Al2 Ba1 Si2 [Cmcm], r2SCAN-relaxed structure, a < c < b | r2SCAN + Boltzmann transport with a constant relaxation time (remark: this method missed its lab check on Hall coefficients for a constant mean free path) | ordinary low-field Hall coefficient RH for B ∥ a at 295 K (negative for electrons) 11.0 ×10⁻¹⁰ m³/C | ordinary RH (B ∥ b, B → 0, 295 K) -22.0 ×10⁻¹⁰ m³/C | initial slope dρ_H/dB of the ordinary Hall resistivity at 295 K for B ∥ c (negative if electron-like) -0.898 ×10⁻¹⁰ m³/C | orientation-averaged normal Hall coefficient at 295 K (low field, negative for n-type conduction) -3.99 ×10⁻¹⁰ m³/C
Sc3SnB [Pm-3m], r2SCAN structure | LAK + Boltzmann transport with a constant mean free path (remark: the same calculation in r2SCAN missed its lab check; the mean Hall coefficient's sign depends on the scattering that is assumed) | ordinary RH at 295 K (low-field limit, negative if electron-like) 3.48 ×10⁻¹⁰ m³/C
Al2 Lu1 Ni1 [Cmcm], r2SCAN-relaxed structure, a < c < b | PBEsol + Boltzmann transport with a constant relaxation time (remark: the same calculation in r2SCAN missed its lab check on Hall coefficients for a constant mean free path; a component's sign depends on the scattering that is assumed; so anisotropic that a polycrystal's value can lie far from the mean) | ordinary low-field Hall coefficient RH for B ∥ a at 295 K (negative for electrons) -0.167 ×10⁻¹⁰ m³/C | ordinary RH (B ∥ b, B → 0, 295 K) 1.49 ×10⁻¹⁰ m³/C | initial slope dρ_H/dB of the ordinary Hall resistivity at 295 K for B ∥ c (negative if electron-like) 3.30 ×10⁻¹⁰ m³/C | orientation-averaged normal Hall coefficient at 295 K (low field, negative for n-type conduction) 1.54 ×10⁻¹⁰ m³/C
Ru1 Y3 [Pnma], structure optimized with r2SCAN, axes chosen so that b > a > c | HSE06 + Boltzmann transport with a constant relaxation time (remark: the same calculation in r2SCAN missed its lab check on Hall coefficients for a constant mean free path) | ordinary low-field Hall coefficient RH for B ∥ a at 295 K (negative for electrons) -2.69 ×10⁻¹⁰ m³/C | ordinary RH (B ∥ b, B → 0, 295 K) -5.04 ×10⁻¹⁰ m³/C | initial slope dρ_H/dB of the ordinary Hall resistivity at 295 K for B ∥ c (negative if electron-like) 2.88 ×10⁻¹⁰ m³/C | orientation-averaged normal Hall coefficient at 295 K (low field, negative for n-type conduction) -1.62 ×10⁻¹⁰ m³/C
CaRh2B2 [Fddd], r2SCAN structure, axes a < b < c | r2SCAN with spin–orbit coupling + Boltzmann transport with a constant relaxation time (remark: the same calculation in r2SCAN missed its lab check on Hall coefficients for a constant mean free path) | ordinary low-field Hall coefficient RH for B ∥ a at 295 K (negative for electrons) 18.4 ×10⁻¹⁰ m³/C | ordinary RH (B ∥ b, B → 0, 295 K) 4.78 ×10⁻¹⁰ m³/C | initial slope dρ_H/dB of the ordinary Hall resistivity at 295 K for B ∥ c (negative if electron-like) -6.08 ×10⁻¹⁰ m³/C | orientation-averaged normal Hall coefficient at 295 K (low field, negative for n-type conduction) 5.68 ×10⁻¹⁰ m³/C
beta-magnesium silver antimonide, r2SCAN-relaxed structure | LAK + Boltzmann transport with a constant mean free path (remark: the same calculation in r2SCAN missed its lab check) | ordinary low-field Hall coefficient RH for B ∥ a at 295 K (negative for electrons) 9.69 ×10⁻¹⁰ m³/C | initial slope dρ_H/dB of the ordinary Hall resistivity at 295 K for B ∥ c (negative if electron-like) 4.88 ×10⁻¹⁰ m³/C | orientation-averaged normal Hall coefficient at 295 K (low field, negative for n-type conduction) 8.09 ×10⁻¹⁰ m³/C
Ca1 Pd5 [P6/mmm], r2SCAN-relaxed structure | PBEsol + Boltzmann transport with a constant mean free path (remark: the same calculation in r2SCAN missed its lab check; the mean Hall coefficient's sign depends on the scattering that is assumed) | ordinary low-field Hall coefficient RH for B ∥ a at 295 K (negative for electrons) -0.042 ×10⁻¹⁰ m³/C | initial slope dρ_H/dB of the ordinary Hall resistivity at 295 K for B ∥ c (negative if electron-like) 0.927 ×10⁻¹⁰ m³/C | orientation-averaged normal Hall coefficient at 295 K (low field, negative for n-type conduction) 0.281 ×10⁻¹⁰ m³/C
YRh3Si2 [P6/mmm], r2SCAN structure | PBEsol + Boltzmann transport with a constant mean free path (remark: the same calculation in r2SCAN missed its lab check; so anisotropic that a polycrystal's value can lie far from the mean) | ordinary low-field Hall coefficient RH for B ∥ a at 295 K (negative for electrons) -0.888 ×10⁻¹⁰ m³/C | initial slope dρ_H/dB of the ordinary Hall resistivity at 295 K for B ∥ c (negative if electron-like) -10.7 ×10⁻¹⁰ m³/C | orientation-averaged normal Hall coefficient at 295 K (low field, negative for n-type conduction) -4.15 ×10⁻¹⁰ m³/C